Q: What does optB88-vdW//rev-vdW-DF2 give for the surface reaction CO2_ads → CO_ads + O_ads on Ru(0001) with 9.8 × 10¹⁴ cm⁻² of preadsorbed O (surface cell area 1.02 nm²) (remark: not checked against measurements)?
A: The reaction energy relative to isolated adsorbed species, without coadsorbate interactions is -0.37 eV.

Task: estimate the ωB97M-V//r2SCAN+rVV10 result for the reaction O-H* + SiMe3(NMe2) → O-SiMe3* + HNMe2 (first ligand exchange) on dried amorphous SiO2, with strained, exposed Si and 1.4 free OH per nm² (1.45 nm² surface cell) (remark: not checked against measurements; one patch of a glass that a learned potential made).
Answer: reaction energy from separated reactants to separated products -1.06 eV, reaction energy from separated reactants to adsorbed products, before desorption -1.58 eV and desorption energy of the gaseous product 0.52 eV